DFT results

RPBE + harmonic transition-state theory on rescaled r²SCAN geometries and vibrations run on Ta4N5 [I4/m], fluorine hopping between interstitial positions, via kick-out of N by F, along the slowest diffusion direction, in the (001) plane (remark: not checked against measurements; the barrier for three-dimensional diffusion is at rougher settings; one hop wasn't confirmed by a DFT saddle, so a barrier may be higher; most of the impurity would be trapped at vacancies, so a measured diffusivity would be lower) finished: log₁₀ D (D in m²/s) at 100 °C = -52.6, log₁₀ D (D in m²/s) at 400 °C = -32.3, log₁₀ D (D in m²/s) at 800 °C = -22.8, diffusion E_a (local Arrhenius slope, 400 °C) = 3.38 eV, log10 D_0 (D_0 in m²/s, T = 400 °C) = -7.0
RPBE + harmonic transition-state theory on rescaled r²SCAN geometries and vibrations run on WSi2 [I4/mmm], carbon hopping between interstitial positions, along the fastest diffusion direction, in the (001) plane (remark: not checked against measurements; most of the impurity would be trapped at vacancies, so a measured diffusivity would be lower) finished: log₁₀ D (D in m²/s) at 100 °C = -18.2, log₁₀ D (D in m²/s) at 400 °C = -13.1, log₁₀ D (D in m²/s) at 800 °C = -10.8, diffusion E_a (local Arrhenius slope, 400 °C) = 0.85 eV, log10 D_0 (D_0 in m²/s, T = 400 °C) = -6.8
PBEsol + harmonic transition-state theory on rescaled r²SCAN geometries and vibrations run on one additional F atom incorporated in an amorphous Ru37Ta37N26 matrix, average over simulation cells, without tunneling correction (remark: not checked against measurements; mostly host atoms move at a saddle, so the prefactor is poor; a most stable site has a host atom moved to another place, and a lower one may have been missed; for H in metallic glasses such barriers are mostly above the measured ones; a learned potential made the glass; may be off by several orders of magnitude) finished: log10 diffusivity (m²/s, 25 °C) = -53.9, log10 diffusivity (m²/s, 100 °C) = -44.4, log10 diffusivity (m²/s, 400 °C) = -27.6
r²SCAN+rVV10 + harmonic transition-state theory on rescaled r²SCAN geometries and vibrations run on IrO2 [P42/mnm], He migration by the interstitial mechanism, in the fastest direction, along [001] (remark: not checked against measurements; rough, as the barrier is comparable to kT) finished: log₁₀ D (D in m²/s) at 100 °C = -8.0, log₁₀ D (D in m²/s) at 400 °C = -7.5, log₁₀ D (D in m²/s) at 800 °C = -7.2, diffusion E_a (local Arrhenius slope, 400 °C) = 0.08 eV, log10 D_0 (D_0 in m²/s, T = 400 °C) = -6.9
RPBE + harmonic transition-state theory on rescaled r²SCAN geometries and vibrations run on Mo3Al [Pm-3n], phosphorus hopping between interstitial positions (remark: not checked against measurements; most of the impurity would be trapped at vacancies, so a measured diffusivity would be lower) finished: log₁₀ D (D in m²/s) at 100 °C = -9.6, log₁₀ D (D in m²/s) at 400 °C = -8.3, log₁₀ D (D in m²/s) at 800 °C = -7.8, diffusion E_a (local Arrhenius slope, 400 °C) = 0.21 eV, log10 D_0 (D_0 in m²/s, T = 400 °C) = -6.8
PBEsol + harmonic transition-state theory on rescaled r²SCAN geometries and vibrations run on one additional Cl atom incorporated in an amorphous Ru80P20 matrix, average over simulation cells, without tunneling correction (remark: not checked against measurements; a most stable site has a host atom moved to another place, and a lower one may have been missed; mostly host atoms move at a saddle, so the prefactor is poor; a site's energy may be too low, if the glass itself settled; for H in metallic glasses such barriers are mostly above the measured ones; a learned potential made the glass; may be off by several orders of magnitude) finished: log10 diffusivity (m²/s, 25 °C) = -48.5, log10 diffusivity (m²/s, 100 °C) = -40.2, log10 diffusivity (m²/s, 400 °C) = -25.5
r²SCAN+rVV10 + harmonic transition-state theory on rescaled r²SCAN geometries and vibrations run on WC [P-6m2], chlorine hopping between interstitial positions, minimum-energy state with Cl replacing and expelling an C atom, fastest crystallographic direction, almost isotropic (remark: not checked against measurements; the small cell strains the interstitial, raising its energy; the small cell strains the saddle, raising its energy; a lower path may have been missed; most of the impurity would be trapped at vacancies, so a measured diffusivity would be lower) finished: log₁₀ D (D in m²/s) at 100 °C = -72.9, log₁₀ D (D in m²/s) at 400 °C = -43.4, log₁₀ D (D in m²/s) at 800 °C = -29.7, diffusion E_a (local Arrhenius slope, 400 °C) = 4.90 eV, log10 D_0 (D_0 in m²/s, T = 400 °C) = -6.7
r²SCAN+rVV10 + harmonic transition-state theory on rescaled r²SCAN geometries and vibrations run on Ni2Si [Pnma], phosphorus hopping between interstitial positions, resting configuration: P substituting for Si, displaced Si atom pushed off its site, minimum-diffusivity direction [100] (remark: not checked against measurements; the lowest interstitial has a host atom off its site, which may take a high barrier to reach; in the undisturbed crystal it would dissolve less, bind to vacancies more strongly and perhaps move faster; the small cell strains the saddle, raising its energy; most of the impurity would be trapped at vacancies, so a measured diffusivity would be lower; reaching this path from the most stable site may cost more) finished: log₁₀ D (D in m²/s) at 100 °C = -20.8, log₁₀ D (D in m²/s) at 400 °C = -14.5, log₁₀ D (D in m²/s) at 800 °C = -11.6, diffusion E_a (local Arrhenius slope, 400 °C) = 1.04 eV, log10 D_0 (D_0 in m²/s, T = 400 °C) = -6.7
r²SCAN + harmonic transition-state theory run on one additional C atom incorporated in an amorphous Ta50Si20N30 matrix, average over simulation cells, without tunneling correction (remark: not checked against measurements; a cell of the glass isn't fully settled; the settled glass's own saddles weren't calculated, which makes the barrier unsure; a most stable site has a host atom moved to another place, and a lower one may have been missed; for H in metallic glasses such barriers are mostly above the measured ones; a learned potential made the glass; may be off by several orders of magnitude) finished: log10 diffusivity (m²/s, 25 °C) = -52.5, log10 diffusivity (m²/s, 100 °C) = -43.3, log10 diffusivity (m²/s, 400 °C) = -26.9
RPBE + harmonic transition-state theory on rescaled r²SCAN geometries and vibrations run on Ni2Al3 [P-3m1], nitrogen hopping between interstitial positions, slowest direction, parallel to [001] (remark: not checked against measurements; the lowest interstitial has a host atom off its site, which may take a high barrier to reach; in the undisturbed crystal it would dissolve less, bind to vacancies more strongly and perhaps move faster; the barrier within one plane is at rougher settings; one hop wasn't confirmed by a DFT saddle, so a barrier may be higher; reaching this path from the most stable site may cost more) finished: log₁₀ D (D in m²/s) at 100 °C = -32.2, log₁₀ D (D in m²/s) at 400 °C = -20.8, log₁₀ D (D in m²/s) at 800 °C = -15.4, diffusion E_a (local Arrhenius slope, 400 °C) = 1.91 eV, log10 D_0 (D_0 in m²/s, T = 400 °C) = -6.5
r²SCAN + harmonic transition-state theory run on one additional Ar atom incorporated in an amorphous Ti35Si22N43 matrix, average over simulation cells, without tunneling correction (remark: not checked against measurements; a most stable site has a host atom moved to another place, and a lower one may have been missed; mostly host atoms move at a saddle, so the prefactor is poor; leaves out a cell with no converged saddle; for H in metallic glasses such barriers are mostly above the measured ones; a learned potential made the glass; may be off by several orders of magnitude) finished: log10 diffusivity (m²/s, 25 °C) = -85.1, log10 diffusivity (m²/s, 100 °C) = -69.4, log10 diffusivity (m²/s, 400 °C) = -41.8
RPBE + harmonic transition-state theory on rescaled r²SCAN geometries and vibrations run on TaN [P-62m], phosphorus hopping between interstitial positions, kick-out configuration with P in place of N at the energy minimum, transport along the fastest axis [001] (remark: not checked against measurements; the small cell strains the interstitial, raising its energy; the small cell strains the saddle, raising its energy; one saddle of the network is mostly a move of host atoms, with an assumed prefactor; a lower path may have been missed; most of the impurity would be trapped at vacancies, so a measured diffusivity would be lower) finished: log₁₀ D (D in m²/s) at 100 °C = -66.0, log₁₀ D (D in m²/s) at 400 °C = -39.9, log₁₀ D (D in m²/s) at 800 °C = -27.8, diffusion E_a (local Arrhenius slope, 400 °C) = 4.33 eV, log10 D_0 (D_0 in m²/s, T = 400 °C) = -7.5
PBEsol + harmonic transition-state theory on rescaled r²SCAN geometries and vibrations run on one additional O atom incorporated in an amorphous Cu50Ta50 matrix, average over simulation cells, without tunneling correction (remark: not checked against measurements; the glass itself settled at a site, which makes this unsure; a most stable site has a host atom moved to another place, and a lower one may have been missed; for H in metallic glasses such barriers are mostly above the measured ones; a learned potential made the glass; may be off by several orders of magnitude) finished: log10 diffusivity (m²/s, 25 °C) = -37.8, log10 diffusivity (m²/s, 100 °C) = -31.6, log10 diffusivity (m²/s, 400 °C) = -20.5
r²SCAN+rVV10 + harmonic transition-state theory on rescaled r²SCAN geometries and vibrations run on ZrSi2 [Cmcm], oxygen hopping between interstitial positions, fastest direction: [100] (remark: not checked against measurements; an unconverged hop may be higher; most of the impurity would be trapped at vacancies, so a measured diffusivity would be lower) finished: log₁₀ D (D in m²/s) at 100 °C = -16.7, log₁₀ D (D in m²/s) at 400 °C = -12.1, log₁₀ D (D in m²/s) at 800 °C = -9.9, diffusion E_a (local Arrhenius slope, 400 °C) = 0.77 eV, log10 D_0 (D_0 in m²/s, T = 400 °C) = -6.3
RPBE + harmonic transition-state theory on rescaled r²SCAN geometries and vibrations run on Pd2Si [P-62m], boron hopping between interstitial positions, along the axis of easiest diffusion, little anisotropy (remark: not checked against measurements) finished: log₁₀ D (D in m²/s) at 100 °C = -20.9, log₁₀ D (D in m²/s) at 400 °C = -14.4, log₁₀ D (D in m²/s) at 800 °C = -11.5, diffusion E_a (local Arrhenius slope, 400 °C) = 1.07 eV, log10 D_0 (D_0 in m²/s, T = 400 °C) = -6.5
RPBE + harmonic transition-state theory on rescaled r²SCAN geometries and vibrations run on MoSi2 [I4/mmm], hydrogen hopping between interstitial positions, excluding tunneling effects, slowest principal axis of D, parallel to [001] (remark: not checked against measurements) finished: log₁₀ D (D in m²/s) at 100 °C = -15.6, log₁₀ D (D in m²/s) at 400 °C = -11.0, log₁₀ D (D in m²/s) at 800 °C = -8.9, diffusion E_a (local Arrhenius slope, 400 °C) = 0.76 eV, log10 D_0 (D_0 in m²/s, T = 400 °C) = -5.3
r²SCAN + harmonic transition-state theory run on TiAlN2 [I41/amd], Cl migration by the interstitial mechanism, at rest Cl takes a site of N and pushes that atom out, in the slowest direction, along [001] (remark: not checked against measurements; the small cell strains the interstitial, raising its energy; the small cell strains the saddle, raising its energy; a lower path may have been missed; most of the impurity would be trapped at vacancies, so a measured diffusivity would be lower) finished: log₁₀ D (D in m²/s) at 100 °C = -59.8, log₁₀ D (D in m²/s) at 400 °C = -36.1, log₁₀ D (D in m²/s) at 800 °C = -25.2, diffusion E_a (local Arrhenius slope, 400 °C) = 3.93 eV, log10 D_0 (D_0 in m²/s, T = 400 °C) = -6.7
r²SCAN + harmonic transition-state theory run on HfN [Fm-3m], carbon hopping between interstitial positions, at the energy minimum C displaces one N atom and sits on its lattice site (remark: not checked against measurements; most of the impurity would be trapped at vacancies, so a measured diffusivity would be lower; reaching this path from the most stable site may cost more) finished: log₁₀ D (D in m²/s) at 100 °C = -40.4, log₁₀ D (D in m²/s) at 400 °C = -25.5, log₁₀ D (D in m²/s) at 800 °C = -18.6, diffusion E_a (local Arrhenius slope, 400 °C) = 2.46 eV, log10 D_0 (D_0 in m²/s, T = 400 °C) = -7.1
r²SCAN + harmonic transition-state theory run on Nb4N3 [I4/mmm], H migration by the interstitial mechanism, no tunneling, in the slowest direction, along [001] (remark: not checked against measurements; a lower path may have been missed) finished: log₁₀ D (D in m²/s) at 100 °C = -52.5, log₁₀ D (D in m²/s) at 400 °C = -31.2, log₁₀ D (D in m²/s) at 800 °C = -21.5, diffusion E_a (local Arrhenius slope, 400 °C) = 3.51 eV, log10 D_0 (D_0 in m²/s, T = 400 °C) = -4.9
RPBE + harmonic transition-state theory on rescaled r²SCAN geometries and vibrations run on an extra O atom in amorphous Ti42C17N41, mean over cells, no tunneling (remark: not checked against measurements; a most stable site has a host atom moved to another place, and a lower one may have been missed; an unconverged hop may be higher; a cell of the glass isn't fully settled; the settled glass's own saddles weren't calculated, which makes the barrier unsure; for H in metallic glasses such barriers are mostly above the measured ones; a learned potential made the glass; may be off by several orders of magnitude) finished: log10 diffusivity (m²/s, 25 °C) = -58.6, log10 diffusivity (m²/s, 100 °C) = -48.1, log10 diffusivity (m²/s, 400 °C) = -29.7
RPBE + harmonic transition-state theory on rescaled r²SCAN geometries and vibrations run on NbN [P-6m2], C migration by the interstitial mechanism, at rest C takes a site of N and pushes that atom out, in the slowest direction, along [001] (remark: not checked against measurements; most of the impurity would be trapped at vacancies, so a measured diffusivity would be lower) finished: log₁₀ D (D in m²/s) at 100 °C = -44.7, log₁₀ D (D in m²/s) at 400 °C = -27.9, log₁₀ D (D in m²/s) at 800 °C = -20.1, diffusion E_a (local Arrhenius slope, 400 °C) = 2.80 eV, log10 D_0 (D_0 in m²/s, T = 400 °C) = -7.0
PBEsol + harmonic transition-state theory on rescaled r²SCAN geometries and vibrations run on RhSi [Pnma], bromine hopping between interstitial positions, kick-out configuration with Br in place of Si at the energy minimum, transport along the fastest axis [010] (remark: not checked against measurements; the lowest interstitial has a host atom off its site, which may take a high barrier to reach; the small cell strains the interstitial, raising its energy; the small cell strains the saddle, raising its energy; a lower path may have been missed; most of the impurity would be trapped at vacancies, so a measured diffusivity would be lower) finished: log₁₀ D (D in m²/s) at 100 °C = -31.8, log₁₀ D (D in m²/s) at 400 °C = -20.8, log₁₀ D (D in m²/s) at 800 °C = -15.7, diffusion E_a (local Arrhenius slope, 400 °C) = 1.84 eV, log10 D_0 (D_0 in m²/s, T = 400 °C) = -7.0
r²SCAN+rVV10 + harmonic transition-state theory on rescaled r²SCAN geometries and vibrations run on Ti5Si3 [P63/mcm], carbon hopping between interstitial positions, fastest direction: [001] (remark: not checked against measurements; a lower path may have been missed) finished: log₁₀ D (D in m²/s) at 100 °C = -54.3, log₁₀ D (D in m²/s) at 400 °C = -32.8, log₁₀ D (D in m²/s) at 800 °C = -22.9, diffusion E_a (local Arrhenius slope, 400 °C) = 3.56 eV, log10 D_0 (D_0 in m²/s, T = 400 °C) = -6.1
r²SCAN + harmonic transition-state theory run on one additional N atom incorporated in an amorphous Al60Ti40 matrix, average over simulation cells, without tunneling correction (remark: not checked against measurements; for H in metallic glasses such barriers are mostly above the measured ones; a learned potential made the glass; may be off by several orders of magnitude) finished: log10 diffusivity (m²/s, 25 °C) = -39.8, log10 diffusivity (m²/s, 100 °C) = -33.2, log10 diffusivity (m²/s, 400 °C) = -21.4
PBEsol + harmonic transition-state theory on rescaled r²SCAN geometries and vibrations run on RuO2 [P42/mnm], chlorine hopping between interstitial positions, stable site: Cl in place of O, O pushed out, slowest path inside the (001) plane (remark: not checked against measurements; run without spin, though r2SCAN would give the crystal moments; one saddle of the network is mostly a move of host atoms, with an assumed prefactor; an unconverged hop may be higher; most of the impurity would be trapped at vacancies, so a measured diffusivity would be lower; reaching this path from the most stable site may cost more) finished: log₁₀ D (D in m²/s) at 100 °C = -16.8, log₁₀ D (D in m²/s) at 400 °C = -12.8, log₁₀ D (D in m²/s) at 800 °C = -10.9, diffusion E_a (local Arrhenius slope, 400 °C) = 0.67 eV, log10 D_0 (D_0 in m²/s, T = 400 °C) = -7.7
RPBE + harmonic transition-state theory on rescaled r²SCAN geometries and vibrations run on TaSi2 [P6222], chlorine hopping between interstitial positions, along the fastest diffusion direction, in the (001) plane (remark: not checked against measurements; one saddle of the network is mostly a move of host atoms, with an assumed prefactor; most of the impurity would be trapped at vacancies, so a measured diffusivity would be lower) finished: log₁₀ D (D in m²/s) at 100 °C = -17.7, log₁₀ D (D in m²/s) at 400 °C = -12.8, log₁₀ D (D in m²/s) at 800 °C = -10.6, diffusion E_a (local Arrhenius slope, 400 °C) = 0.81 eV, log10 D_0 (D_0 in m²/s, T = 400 °C) = -6.8
r²SCAN + harmonic transition-state theory run on TiAl3 [I4/mmm], phosphorus hopping between interstitial positions, kick-out path with P replacing lattice Al, fastest axis [001] (remark: not checked against measurements; most of the impurity would be trapped at vacancies, so a measured diffusivity would be lower) finished: log₁₀ D (D in m²/s) at 100 °C = -25.3, log₁₀ D (D in m²/s) at 400 °C = -16.4, log₁₀ D (D in m²/s) at 800 °C = -12.4, diffusion E_a (local Arrhenius slope, 400 °C) = 1.46 eV, log10 D_0 (D_0 in m²/s, T = 400 °C) = -5.5
r²SCAN + harmonic transition-state theory run on TiAl [P4/mmm], chlorine hopping between interstitial positions, fastest direction: [001] (remark: not checked against measurements; run without spin, though r2SCAN would give the crystal moments; most of the impurity would be trapped at vacancies, so a measured diffusivity would be lower) finished: log₁₀ D (D in m²/s) at 100 °C = -28.7, log₁₀ D (D in m²/s) at 400 °C = -18.4, log₁₀ D (D in m²/s) at 800 °C = -13.6, diffusion E_a (local Arrhenius slope, 400 °C) = 1.71 eV, log10 D_0 (D_0 in m²/s, T = 400 °C) = -5.6
r²SCAN + harmonic transition-state theory run on one additional H atom incorporated in an amorphous Ru80P20 matrix, average over simulation cells, without tunneling correction (remark: this method missed its lab check on diffusion barriers; for H in metallic glasses such barriers are mostly above the measured ones; a learned potential made the glass; may be off by several orders of magnitude) finished: log10 diffusivity (m²/s, 25 °C) = -18.4, log10 diffusivity (m²/s, 100 °C) = -16.0, log10 diffusivity (m²/s, 400 °C) = -11.8
r²SCAN + harmonic transition-state theory run on Ti2AlN [P63/mmc], fluorine hopping between interstitial positions, along the fastest diffusion direction, in the (001) plane (remark: not checked against measurements; one saddle of the network is mostly a move of host atoms, with an assumed prefactor) finished: log₁₀ D (D in m²/s) at 100 °C = -22.4, log₁₀ D (D in m²/s) at 400 °C = -15.1, log₁₀ D (D in m²/s) at 800 °C = -11.8, diffusion E_a (local Arrhenius slope, 400 °C) = 1.21 eV, log10 D_0 (D_0 in m²/s, T = 400 °C) = -6.1
r²SCAN+rVV10 + harmonic transition-state theory on rescaled r²SCAN geometries and vibrations run on Au [Fm-3m], Cl migration by the interstitial mechanism (remark: not checked against measurements; the small cell strains the interstitial, raising its energy; the small cell strains the saddle, raising its energy; the barrier differs much at the rougher settings that chose the path; most of the impurity would be trapped at vacancies, so a measured diffusivity would be lower) finished: log₁₀ D (D in m²/s) at 100 °C = -11.0, log₁₀ D (D in m²/s) at 400 °C = -8.8, log₁₀ D (D in m²/s) at 800 °C = -7.7, diffusion E_a (local Arrhenius slope, 400 °C) = 0.37 eV, log10 D_0 (D_0 in m²/s, T = 400 °C) = -6.0
r²SCAN+rVV10 + harmonic transition-state theory on rescaled r²SCAN geometries and vibrations run on V2AlC [P63/mmc], oxygen hopping between interstitial positions, along the fastest diffusion direction, in the (001) plane (remark: not checked against measurements; one saddle of the network is mostly a move of host atoms, with an assumed prefactor) finished: log₁₀ D (D in m²/s) at 100 °C = -35.2, log₁₀ D (D in m²/s) at 400 °C = -22.2, log₁₀ D (D in m²/s) at 800 °C = -16.1, diffusion E_a (local Arrhenius slope, 400 °C) = 2.17 eV, log10 D_0 (D_0 in m²/s, T = 400 °C) = -6.0